Relaxed structures from a DFT study of (CH3)2NNH2 adsorbed on Rh(111) precovered with 1.9 (MeCp) per nm²

They can include metastable forms and reference structures, such as a clean host or a free molecule. Learned potentials proposed many of the starting structures, and made any amorphous part.

A slab (C20H29N2Rh100), relaxed in rev-vdW-DF2 with the first 50 atoms held:
151
Lattice="13.4753 0 0 -6.7377 11.67 0 0 0 25" pbc="T T F"
Rh 0 1.556 6
Rh 2.695 1.556 6
Rh 5.39 1.556 6
Rh 8.085 1.556 6
Rh 10.78 1.556 6
Rh -1.347 3.89 6
Rh 1.348 3.89 6
Rh 4.043 3.89 6
Rh 6.738 3.89 6
Rh 9.433 3.89 6
Rh -2.695 6.224 6
Rh 0 6.224 6
Rh 2.695 6.224 6
Rh 5.39 6.224 6
Rh 8.085 6.224 6
Rh -4.043 8.558 6
Rh -1.347 8.558 6
Rh 1.348 8.558 6
Rh 4.043 8.558 6
Rh 6.738 8.558 6
Rh -5.39 10.892 6
Rh -2.695 10.892 6
Rh 0 10.892 6
Rh 2.695 10.892 6
Rh 5.39 10.892 6
Rh 1.348 0.778 8.2
Rh 4.043 0.778 8.2
Rh 6.738 0.778 8.2
Rh 9.433 0.778 8.2
Rh 12.128 0.778 8.2
Rh 0 3.112 8.2
Rh 2.695 3.112 8.2
Rh 5.39 3.112 8.2
Rh 8.085 3.112 8.2
Rh 10.78 3.112 8.2
Rh -1.347 5.446 8.2
Rh 1.348 5.446 8.2
Rh 4.043 5.446 8.2
Rh 6.738 5.446 8.2
Rh 9.433 5.446 8.2
Rh -2.695 7.78 8.2
Rh 0 7.78 8.2
Rh 2.695 7.78 8.2
Rh 5.39 7.78 8.2
Rh 8.085 7.78 8.2
Rh -4.043 10.114 8.2
Rh -1.347 10.114 8.2
Rh 1.348 10.114 8.2
Rh 4.043 10.114 8.2
Rh 6.738 10.114 8.2
Rh 8.086 0.001 10.342
Rh -1.349 7.002 10.344
Rh 4.044 7.001 10.342
Rh 0.009 0.005 10.379
Rh 2.687 0.005 10.381
Rh 5.378 0.01 10.379
Rh 10.789 0.009 10.381
Rh -1.345 2.332 10.377
Rh 1.348 2.324 10.379
Rh 4.04 2.33 10.376
Rh 6.72 2.323 10.373
Rh 9.447 2.324 10.366
Rh -2.676 4.66 10.37
Rh -0.005 4.655 10.382
Rh 2.699 4.653 10.375
Rh 5.375 4.662 10.369
Rh 8.084 4.669 10.361
Rh -4.043 7.018 10.37
Rh 1.346 7.007 10.375
Rh 6.735 7.023 10.372
Rh -5.387 9.341 10.377
Rh -2.709 9.343 10.378
Rh 0.01 9.331 10.374
Rh 2.69 9.334 10.376
Rh 5.406 9.339 10.377
Rh 8.083 1.538 12.508
Rh 1.344 3.928 12.501
Rh 6.76 3.911 12.499
Rh 9.404 3.901 12.498
Rh -2.68 6.233 12.509
Rh -0.012 6.238 12.516
Rh 2.705 6.239 12.508
Rh 5.374 6.234 12.513
Rh 8.087 6.195 12.5
Rh -1.34 8.544 12.508
Rh 4.036 8.542 12.513
Rh -2.663 10.877 12.505
Rh 0.014 10.898 12.512
Rh 2.675 10.892 12.511
Rh 5.359 10.869 12.502
Rh -0.004 1.558 12.586
Rh 2.695 1.559 12.591
Rh -5.392 10.89 12.591
Rh 10.757 1.548 12.706
Rh 5.411 1.551 12.738
Rh -1.355 3.914 12.738
Rh 4.047 3.915 12.706
Rh -4.027 8.544 12.707
Rh 6.718 8.54 12.736
Rh 1.351 8.555 12.695
C -0.487 1.811 14.626
C 3.157 1.852 14.629
C -5.372 10.344 14.63
C 11.622 1.242 14.685
C 4.513 1.268 14.714
C 10.67 2.318 14.736
C -0.66 3.278 14.71
C 3.347 3.319 14.687
C 4.754 3.605 14.735
C -4.657 8.083 14.736
C -4.199 9.444 14.69
C 6.918 9.463 14.71
C 5.496 2.32 14.785
C -2.062 3.603 14.785
C 7.334 8.086 14.783
N 1.279 8.573 14.918
H -0.117 9.993 14.929
H -0.712 8.485 14.96
H 11.425 0.236 15.062
H 4.686 0.267 15.116
H 0.121 3.929 15.108
H 2.574 3.993 15.062
H 0.627 6.573 15.097
H -3.232 9.774 15.074
H 5.961 9.815 15.105
H 2.206 10.464 15.091
H 0.309 1.337 15.206
H 2.346 1.399 15.208
H 9.667 2.229 15.155
H 7.496 3.005 15.229
H 5.179 4.519 15.153
H 9.818 4.99 15.23
H 6.927 6.012 15.231
H 2.396 6.809 15.178
H -4.08 7.257 15.157
H 3.305 9.06 15.195
H -5.359 11.272 15.208
H 7.276 1.241 15.379
H -2.021 5.684 15.381
H 5.509 7.084 15.373
N 0.002 9.085 15.419
C 6.792 2.217 15.541
C -2.622 4.776 15.542
C 6.595 7.016 15.54
C 1.425 7.219 15.497
C 2.322 9.447 15.5
H 6.602 2.335 16.625
H 10.844 4.551 16.626
H 6.79 7.123 16.624
H 1.357 7.279 16.597
H 2.218 9.463 16.599

A slab (C20H29N2Rh100), relaxed in rev-vdW-DF2 with the first 50 atoms held:
151
Lattice="13.4753 0 0 -6.7377 11.67 0 0 0 25" pbc="T T F"
Rh 0 1.556 6
Rh 2.695 1.556 6
Rh 5.39 1.556 6
Rh 8.085 1.556 6
Rh 10.78 1.556 6
Rh -1.347 3.89 6
Rh 1.348 3.89 6
Rh 4.043 3.89 6
Rh 6.738 3.89 6
Rh 9.433 3.89 6
Rh -2.695 6.224 6
Rh 0 6.224 6
Rh 2.695 6.224 6
Rh 5.39 6.224 6
Rh 8.085 6.224 6
Rh -4.043 8.558 6
Rh -1.347 8.558 6
Rh 1.348 8.558 6
Rh 4.043 8.558 6
Rh 6.738 8.558 6
Rh -5.39 10.892 6
Rh -2.695 10.892 6
Rh 0 10.892 6
Rh 2.695 10.892 6
Rh 5.39 10.892 6
Rh 1.348 0.778 8.2
Rh 4.043 0.778 8.2
Rh 6.738 0.778 8.2
Rh 9.433 0.778 8.2
Rh 12.128 0.778 8.2
Rh 0 3.112 8.2
Rh 2.695 3.112 8.2
Rh 5.39 3.112 8.2
Rh 8.085 3.112 8.2
Rh 10.78 3.112 8.2
Rh -1.347 5.446 8.2
Rh 1.348 5.446 8.2
Rh 4.043 5.446 8.2
Rh 6.738 5.446 8.2
Rh 9.433 5.446 8.2
Rh -2.695 7.78 8.2
Rh 0 7.78 8.2
Rh 2.695 7.78 8.2
Rh 5.39 7.78 8.2
Rh 8.085 7.78 8.2
Rh -4.043 10.114 8.2
Rh -1.347 10.114 8.2
Rh 1.348 10.114 8.2
Rh 4.043 10.114 8.2
Rh 6.738 10.114 8.2
Rh 2.688 4.665 10.338
Rh 8.088 4.668 10.343
Rh -1.342 2.331 10.38
Rh 1.33 2.328 10.367
Rh 4.045 2.323 10.354
Rh 6.76 2.323 10.371
Rh 9.43 2.324 10.38
Rh -2.695 4.683 10.376
Rh -0.006 4.686 10.368
Rh 5.393 4.687 10.38
Rh -4.029 6.997 10.372
Rh -1.347 7.005 10.374
Rh 1.33 7.008 10.373
Rh 4.039 7.006 10.354
Rh 6.731 7.011 10.369
Rh -2.683 9.332 10.358
Rh -0.002 9.343 10.394
Rh 2.704 9.333 10.4
Rh 5.385 9.345 10.376
Rh -5.381 9.351 10.374
Rh -6.736 11.668 10.375
Rh -4.052 11.658 10.379
Rh -1.328 11.656 10.369
Rh 1.353 11.665 10.38
Rh 4.046 11.66 10.38
Rh 2.722 1.585 12.501
Rh 5.363 1.573 12.498
Rh 10.78 1.594 12.5
Rh -1.348 3.881 12.501
Rh 1.364 3.901 12.509
Rh 4.039 3.879 12.508
Rh 6.735 3.907 12.513
Rh 9.406 3.904 12.515
Rh 2.674 6.194 12.489
Rh 8.077 6.21 12.512
Rh 1.362 8.538 12.502
Rh 6.771 8.547 12.483
Rh -4.056 8.564 12.508
Rh -2.689 10.885 12.506
Rh 5.377 6.214 12.629
Rh 4.048 8.531 12.611
Rh -1.362 8.561 12.598
Rh 2.704 10.895 12.587
Rh 5.401 10.894 12.606
Rh 0.007 1.58 12.701
Rh 8.083 1.59 12.738
Rh -2.729 6.211 12.734
Rh -0.003 6.21 12.723
Rh -5.361 10.89 12.744
Rh -0.011 10.902 12.715
C -1.359 8.016 14.635
C 2.255 11.178 14.624
C 5.889 11.214 14.639
C 6.673 0.007 14.744
C 8.815 0.975 14.705
C 12.816 1.015 14.687
C 0.748 1.307 14.723
C -0.68 5.738 14.745
C -0.198 7.092 14.703
C -2.554 7.153 14.709
N 4.476 8.085 14.666
C 0.893 10.607 14.686
C 7.254 10.639 14.724
C 1.495 0.025 14.777
C 7.411 1.294 14.789
C -2.164 5.768 14.786
N 5.039 6.717 14.79
H 3.09 5.909 14.889
H 5.212 8.752 14.931
H 9.595 1.634 15.094
H 12.045 1.685 15.071
H 1.179 2.228 15.123
H 0.774 7.399 15.095
H 7.018 7.382 15.062
H -3.513 7.525 15.08
H 0.711 9.604 15.071
H 7.452 9.648 15.143
H 3.499 0.712 15.206
H 5.836 2.716 15.211
H 10.788 3.707 15.189
H -0.118 4.898 15.163
H -1.35 8.955 15.201
H 3.057 10.707 15.207
H -1.065 11.585 15.173
H 3.686 8.186 15.322
H 5.086 10.791 15.258
H 7.486 3.362 15.401
H 4.395 4.834 15.446
H 9.453 4.86 15.405
H -3.461 10.618 15.362
C 6.858 2.471 15.546
C 10.536 4.721 15.539
C 4.035 5.87 15.462
C -3.941 11.595 15.525
H 6.677 5.733 15.633
C 6.28 6.755 15.589
H 3.881 6.211 16.506
H 2.614 0.048 16.611
H 6.823 2.237 16.628
H -2.706 4.783 16.619
H 6.079 7.133 16.611

A slab (C20H29N2Rh100), relaxed in rev-vdW-DF2 with the first 50 atoms held:
151
Lattice="13.4753 0 0 -6.7377 11.67 0 0 0 25" pbc="T T F"
Rh 0 1.556 6
Rh 2.695 1.556 6
Rh 5.39 1.556 6
Rh 8.085 1.556 6
Rh 10.78 1.556 6
Rh -1.347 3.89 6
Rh 1.348 3.89 6
Rh 4.043 3.89 6
Rh 6.738 3.89 6
Rh 9.433 3.89 6
Rh -2.695 6.224 6
Rh 0 6.224 6
Rh 2.695 6.224 6
Rh 5.39 6.224 6
Rh 8.085 6.224 6
Rh -4.043 8.558 6
Rh -1.347 8.558 6
Rh 1.348 8.558 6
Rh 4.043 8.558 6
Rh 6.738 8.558 6
Rh -5.39 10.892 6
Rh -2.695 10.892 6
Rh 0 10.892 6
Rh 2.695 10.892 6
Rh 5.39 10.892 6
Rh 1.348 0.778 8.2
Rh 4.043 0.778 8.2
Rh 6.738 0.778 8.2
Rh 9.433 0.778 8.2
Rh 12.128 0.778 8.2
Rh 0 3.112 8.2
Rh 2.695 3.112 8.2
Rh 5.39 3.112 8.2
Rh 8.085 3.112 8.2
Rh 10.78 3.112 8.2
Rh -1.347 5.446 8.2
Rh 1.348 5.446 8.2
Rh 4.043 5.446 8.2
Rh 6.738 5.446 8.2
Rh 9.433 5.446 8.2
Rh -2.695 7.78 8.2
Rh 0 7.78 8.2
Rh 2.695 7.78 8.2
Rh 5.39 7.78 8.2
Rh 8.085 7.78 8.2
Rh -4.043 10.114 8.2
Rh -1.347 10.114 8.2
Rh 1.348 10.114 8.2
Rh 4.043 10.114 8.2
Rh 6.738 10.114 8.2
Rh 5.393 0.001 10.34
Rh -5.382 9.346 10.342
Rh -0.005 0.026 10.372
Rh 2.696 0.017 10.369
Rh 8.087 0.017 10.38
Rh 10.78 0.015 10.365
Rh -1.342 2.334 10.401
Rh 1.347 2.333 10.377
Rh 4.036 2.332 10.37
Rh 6.75 2.333 10.37
Rh 9.437 2.336 10.382
Rh -2.693 4.664 10.395
Rh -0.005 4.663 10.391
Rh 2.681 4.659 10.355
Rh 5.393 4.68 10.399
Rh 8.106 4.658 10.37
Rh -4.027 6.992 10.358
Rh -1.346 6.998 10.38
Rh 1.326 6.989 10.364
Rh 4.033 6.992 10.353
Rh 6.736 6.993 10.364
Rh -2.671 9.329 10.372
Rh -0.005 9.331 10.371
Rh 2.701 9.326 10.386
Rh 5.383 9.342 10.36
Rh 5.391 1.538 12.51
Rh -1.348 3.885 12.498
Rh 4.067 3.897 12.503
Rh 6.716 3.906 12.513
Rh 2.679 6.21 12.486
Rh 8.085 6.242 12.506
Rh -4.07 8.575 12.496
Rh 1.359 8.573 12.506
Rh 6.766 8.581 12.489
Rh -5.389 10.863 12.494
Rh -2.678 10.903 12.506
Rh -0.022 10.9 12.514
Rh 2.692 10.863 12.508
Rh 5.382 10.885 12.515
Rh 10.763 1.523 12.624
Rh 1.361 3.887 12.605
Rh 5.388 6.242 12.637
Rh -2.718 6.255 12.616
Rh 4.043 8.542 12.599
Rh 2.725 1.545 12.693
Rh 8.059 1.532 12.735
Rh 9.425 3.901 12.691
Rh 0.004 6.227 12.699
Rh -1.361 8.594 12.737
Rh 0.001 1.526 12.753
C 1.4 3.312 14.639
C -2.21 6.59 14.648
C 2.182 1.07 14.726
C 10.191 1.816 14.651
C 0.24 2.391 14.73
C 2.598 2.444 14.681
C 7.895 2.408 14.733
C 10.075 3.29 14.68
C 8.684 3.654 14.709
C -0.87 5.962 14.684
C 0.134 6.993 14.719
N 4.425 8.149 14.654
C -0.562 8.294 14.743
C 0.701 1.026 14.786
C 8.803 1.289 14.759
N 5.077 6.822 14.808
C -1.983 8.057 14.758
H 3.219 5.84 14.907
H 5.099 8.875 14.935
H 3.571 2.796 15.029
H 2.789 0.255 15.126
H 6.876 2.367 15.126
H 10.869 3.927 15.068
H 8.305 4.597 15.105
H -0.709 4.956 15.068
H 1.134 6.864 15.136
H 6.995 7.659 15.052
H -3.984 8.844 15.057
H -0.097 9.195 15.148
H 2.371 10.837 15.079
H -0.713 2.706 15.16
H 1.395 4.242 15.222
H -3.03 6.152 15.232
H 10.967 1.333 15.258
H 3.598 8.2 15.267
H 7.2 10.608 15.273
H 5.685 11.537 15.341
H -2.672 9.998 15.409
H 0.717 11.405 15.42
C 8.518 0.007 15.491
C 4.144 5.922 15.506
C -2.965 8.939 15.476
C 6.764 11.583 15.548
H 4.607 4.928 15.552
C 6.314 6.984 15.597
H 6.793 6 15.674
H 3.93 6.293 16.529
H -3.007 8.652 16.545
H 0.171 0.064 16.635
H 8.784 0.123 16.56
H 6.086 7.373 16.608

A slab (C20H29N2Rh100), relaxed in rev-vdW-DF2 with the first 50 atoms held:
151
Lattice="13.4753 0 0 -6.7377 11.67 0 0 0 25" pbc="T T F"
Rh 0 1.556 6
Rh 2.695 1.556 6
Rh 5.39 1.556 6
Rh 8.085 1.556 6
Rh 10.78 1.556 6
Rh -1.347 3.89 6
Rh 1.348 3.89 6
Rh 4.043 3.89 6
Rh 6.738 3.89 6
Rh 9.433 3.89 6
Rh -2.695 6.224 6
Rh 0 6.224 6
Rh 2.695 6.224 6
Rh 5.39 6.224 6
Rh 8.085 6.224 6
Rh -4.043 8.558 6
Rh -1.347 8.558 6
Rh 1.348 8.558 6
Rh 4.043 8.558 6
Rh 6.738 8.558 6
Rh -5.39 10.892 6
Rh -2.695 10.892 6
Rh 0 10.892 6
Rh 2.695 10.892 6
Rh 5.39 10.892 6
Rh 1.348 0.778 8.2
Rh 4.043 0.778 8.2
Rh 6.738 0.778 8.2
Rh 9.433 0.778 8.2
Rh 12.128 0.778 8.2
Rh 0 3.112 8.2
Rh 2.695 3.112 8.2
Rh 5.39 3.112 8.2
Rh 8.085 3.112 8.2
Rh 10.78 3.112 8.2
Rh -1.347 5.446 8.2
Rh 1.348 5.446 8.2
Rh 4.043 5.446 8.2
Rh 6.738 5.446 8.2
Rh 9.433 5.446 8.2
Rh -2.695 7.78 8.2
Rh 0 7.78 8.2
Rh 2.695 7.78 8.2
Rh 5.39 7.78 8.2
Rh 8.085 7.78 8.2
Rh -4.043 10.114 8.2
Rh -1.347 10.114 8.2
Rh 1.348 10.114 8.2
Rh 4.043 10.114 8.2
Rh 6.738 10.114 8.2
Rh 8.085 0.003 10.343
Rh -1.348 7.001 10.339
Rh 4.043 7.003 10.341
Rh 0.018 0.002 10.398
Rh 2.678 0.005 10.396
Rh 5.376 0.01 10.381
Rh 10.793 0.012 10.383
Rh -1.341 2.331 10.38
Rh 1.347 2.322 10.384
Rh 4.037 2.329 10.378
Rh 6.722 2.325 10.37
Rh 9.451 2.321 10.372
Rh -2.681 4.659 10.361
Rh -0.004 4.656 10.38
Rh 2.7 4.654 10.375
Rh 5.369 4.657 10.371
Rh 8.083 4.666 10.362
Rh -4.043 7.015 10.361
Rh 1.347 7.01 10.376
Rh 6.733 7.013 10.365
Rh -5.391 9.343 10.375
Rh -2.706 9.347 10.364
Rh 0.01 9.331 10.37
Rh 2.692 9.336 10.375
Rh 5.409 9.343 10.376
Rh 8.085 1.537 12.508
Rh 1.348 3.934 12.502
Rh 6.761 3.9 12.5
Rh 9.407 3.911 12.499
Rh -2.688 6.24 12.504
Rh -0.01 6.248 12.506
Rh 2.701 6.243 12.514
Rh 5.369 6.229 12.509
Rh 8.077 6.188 12.506
Rh -1.351 8.549 12.507
Rh 4.034 8.544 12.504
Rh -2.669 10.875 12.505
Rh 0.011 10.892 12.506
Rh 2.682 10.9 12.517
Rh 5.358 10.878 12.506
Rh -0.001 1.579 12.597
Rh 2.697 1.559 12.595
Rh -4.025 8.532 12.594
Rh 5.411 1.557 12.714
Rh 10.759 1.555 12.742
Rh -1.36 3.93 12.693
Rh 4.04 3.918 12.734
Rh 6.719 8.523 12.684
Rh 1.351 8.563 12.694
Rh -5.394 10.878 12.729
C 3.187 1.802 14.634
C -0.457 1.967 14.631
C -4.476 8.658 14.648
C 4.568 1.27 14.699
C 11.687 1.326 14.715
C 5.49 2.371 14.739
C 3.322 3.272 14.708
C -0.709 3.424 14.684
C 11.347 3.649 14.718
C 7.622 8.101 14.65
C 6.667 9.174 14.73
C -4.656 10.128 14.693
C 10.66 2.335 14.779
C 4.715 3.636 14.783
C 7.418 10.444 14.751
N 1.298 8.661 14.917
H -0.466 9.59 14.892
H 0.807 10.595 14.946
H 7.426 7.087 15.01
H 4.798 0.277 15.091
H 11.549 0.317 15.114
H 2.521 3.909 15.091
H 0.03 4.13 15.068
H -2.599 4.552 15.113
H -0.231 7.212 15.094
H 3.012 9.88 15.095
H -3.872 10.77 15.097
H 2.395 1.308 15.207
H 0.378 1.571 15.216
H 6.496 2.309 15.158
H 8.642 2.951 15.236
H 6.267 5.073 15.226
H 1.439 6.589 15.229
H 3.309 8.12 15.197
H 5.666 9.081 15.154
H -6.462 11.334 15.226
H -3.322 6.95 15.313
H 8.924 1.195 15.39
H 4.611 5.718 15.371
H -2.461 8.501 15.429
N 0.43 9.738 15.396
C 9.374 2.187 15.546
C 5.238 4.829 15.538
C 0.768 7.412 15.512
C -3.443 8.019 15.549
C 2.631 8.93 15.502
H 9.567 2.316 16.628
H 5.252 4.608 16.622
H 0.71 7.523 16.609
H -3.747 8.111 16.61
H 2.546 8.987 16.602
